## monoclinic Mg6STe4Se [C2]
r²SCAN results
remark: doubtful: the cell and its end members may not have kept one structure
energy of mixing ΔE_mix (reference states: Mg6SSe5 and Mg6STe5, both in space group C2/m): 12.95 meV/atom